Calculations on ZrWSi (P31m) with vdW-DF yield a DOS near EF (about ±0.4 eV) of 0.817 states/eV per atom.
Calculations on Ni4LuAs2 (No. 136) with PBE yield a DOS near EF (about ±0.4 eV) of 0.716 states/eV per atom.
Calculations on D022 vanadium trialuminide with PBE yield a DOS near EF (about ±0.4 eV) of 0.287 states/eV per atom.
With PBEsol, we obtain for Ta substituting for Zr (TaZr) (site 1 of 2) in TiZr2HfSi4 (No. 6) (x_Ta = 12.5%) a DOS near EF (about ±0.4 eV) of 0.335 states/eV per atom.